Within r2SCAN+D3(BJ)-ATM, Cu$_3$Pd$_5$ (I4mm) (with the lattice vectors of Ag$_5$Cu$_3$) is found to have a density of states within about 0.2 eV of the Fermi level of 0.980 states/eV per atom.
Within r2SCAN meta-GGA, In2Au2Sn (P3m1) (remark: doubtful) is found to have a density of states within about 0.2 eV of the Fermi level of 0.431 states/eV per atom.
AlGa$_3$NSb$_3$ (R3m) was studied in r2SCAN meta-GGA, where its density of states within about 0.2 eV of the Fermi level equals 0.129 states/eV per atom.
Within DFT (PBEsol), Co$_4$MoNb (F$\bar{4}$3m) is found to have a density of states within about 0.2 eV of the Fermi level of 1.804 states/eV per atom.
alpha-Sn (Fd-3m) (+3% shear strain between [001] and [110]) was studied in WC, where its density of states within about 0.2 eV of the Fermi level equals 0.077 states/eV per atom.
Within HSE12s, Al (R$\bar{3}$m) is found to have a density of states within about 0.2 eV of the Fermi level of 0.364 states/eV per atom and a mean Fermi velocity of 13.55 10⁵ m/s.
Al$_4$Ni$_5$Ge (P4/mmm) was studied in r2SCAN meta-GGA, where its density of states within about 0.2 eV of the Fermi level equals 0.383 states/eV per atom.
Ni$_5$Fe$_3$Mn$_2$ (P4/mmm) was studied in vdW-DF-cx, where its density of states within about 0.2 eV of the Fermi level equals 1.082 states/eV per atom, its spin polarisation near the Fermi level equals 26.71 % and its largest spin moment on one atom equals 2.537 μB.
Within DFT (PBEsol), PtCdBa (P4/nmm) (ε$_{biax}$ = +1.2% in the (001) plane) is found to have a density of states within about 0.2 eV of the Fermi level of 0.314 states/eV per atom, an energy relative to the unstrained cell of 0.990 meV/atom and a mean in-plane stress, positive in tension of 0.543 GPa.
NbTi$_3$CN$_3$ (Amm2) was studied in TM, where its density of states within about 0.2 eV of the Fermi level equals 0.352 states/eV per atom.
CoCu7 (P-6m2) was studied in DFT (PBEsol), where its density of states within about 0.2 eV of the Fermi level equals 0.725 states/eV per atom, its spin polarisation near the Fermi level equals -47.88 % and its largest spin moment on one atom equals 1.097 μB.
CuCN$_2$ (R$\bar{3}$m) (under uniaxial strain of -3% in the [0001] direction) was studied in r2SCAN meta-GGA, where its density of states within about 0.2 eV of the Fermi level equals 0.464 states/eV per atom, its mean Fermi velocity equals 4.071 10⁵ m/s, its energy relative to the unstrained cell equals 8.645 meV/atom and its uniaxial stress, positive in tension equals -8.909 GPa.
TaV$_2$C$_2$ (C2/c) (with the lattice vectors of Zr$_2$TaC$_2$) was studied in WC, where its density of states within about 0.2 eV of the Fermi level equals 0.703 states/eV per atom, its spin polarisation near the Fermi level equals 25.03 % and its largest spin moment on one atom equals 1.075 μB.
Ti2Nb2IrCu (P4/mmm) was studied in HSE06 hybrid DFT, where its density of states within about 0.2 eV of the Fermi level equals 0.609 states/eV per atom.
Tl$_4$Fe$_5$Mn (P4/mmm) (with the lattice vectors of MnFe$_5$Al$_4$) was studied in HSE06 hybrid DFT (remark: doubtful: a control may not isolate what it is meant to, or may not be quite as described), where its density of states within about 0.2 eV of the Fermi level equals 0.382 states/eV per atom, its spin polarisation near the Fermi level equals -44.82 % and its largest spin moment on one atom equals 3.406 μB.
Within PBEsol+U, CoUSr$_2$O$_6$ (Fm$\bar{3}$m) (remark: doubtful) is found to have a density of states within about 0.2 eV of the Fermi level of 0.508 states/eV per atom and a spin polarisation near the Fermi level of -99.91 %.
Co$_2$YSb$_2$ (I4/mmm) was studied in DFT-LDA, where its density of states within about 0.2 eV of the Fermi level equals 0.675 states/eV per atom, its spin polarisation near the Fermi level equals -29.48 %, its shear modulus (Hill average) equals 41.26 GPa, its Young's modulus (Hill average) equals 111.3 GPa, its elastic constant C11 equals 165.5 GPa and its elastic constant C12 equals 90.93 GPa.
SmFeGe (P4/nmm) was studied in N12, where its density of states within about 0.2 eV of the Fermi level equals 2.806 states/eV per atom, its spin polarisation near the Fermi level equals 77.13 % and its largest spin moment on one atom equals 5.553 μB.
L10 AuCu (P4/mmm) was studied in TPSS, where its density of states within about 0.2 eV of the Fermi level equals 0.300 states/eV per atom.
Within DFT-LDA, NiGe$_2$ (C2/m) (under uniaxial strain of +3% in the [100] direction) is found to have a density of states within about 0.2 eV of the Fermi level of 0.354 states/eV per atom.
Within DFT (PBEsol), CrNbN (P4/nmm) (ε$_{biax}$ = +0.8% in the (100) plane) is found to have a density of states within about 0.2 eV of the Fermi level of 0.377 states/eV per atom, an energy relative to the unstrained cell of 2.198 meV/atom and a mean in-plane stress, positive in tension of 4.242 GPa.
Ga$_2$CoHf (Cmcm) was studied in DFT (PBEsol), where its density of states within about 0.2 eV of the Fermi level equals 0.448 states/eV per atom, its shear modulus (Hill average) equals 78.48 GPa, its Young's modulus (Hill average) equals 201.9 GPa, its Poisson's ratio (Hill average) equals 0.286, its longitudinal speed of sound in a polycrystal equals 4.962 km/s and its transverse speed of sound in a polycrystal equals 2.716 km/s.
Pd$_5$Mn (Amm2) was studied in DFT (PBEsol), where its density of states within about 0.2 eV of the Fermi level equals 1.326 states/eV per atom, its spin polarisation near the Fermi level equals 12.31 % and its largest spin moment on one atom equals 3.814 μB.
Within DFT-LDA, CdLi$_2$Si (Fm$\bar{3}$m) is found to have a density of states within about 0.2 eV of the Fermi level of 0.314 states/eV per atom, a mean Fermi velocity of 8.551 10⁵ m/s, a shear modulus (Hill average) of 26.48 GPa, a Young's modulus (Hill average) of 69.12 GPa, an elastic constant C11 of 66.92 GPa and an elastic constant C12 of 55.29 GPa.